## BCl₃ adsorbed on the bare a-Al₂O₃ surface (a = amorphous), intact molecule, surface coverage 0.90 nm^-2
r2SCAN+rVV10 results
remark: one small patch, and a learned potential made the glass; at best metastable, as a reacted form is lower in r2SCAN+rVV10; a bond of the surface opens
length of the shortest adsorbate-to-surface Cl-Al bond: 2.40 angstrom
length of the shortest adsorbate-to-surface B-O bond: 1.43 angstrom
largest change in d(B–Cl) from the free to the adsorbed molecule: 0.229 angstrom